First-principles data

Crystal & Case & Method & Remark & E_t − E_v (0/-1), 4H-SiC [eV] \\
\hline
an O vacancy with added 2 H near the interface of SiO2 on the polar faces of 4H-SiC (model 3) & 0.8 Å into the amorphous SiO2 from interface 1, the Si face, (0001), of 4H-SiC against SiO2 & HISS & one site in one model; one charge is only metastable; the same calculation in HSE06 missed its lab check & 3.95 \\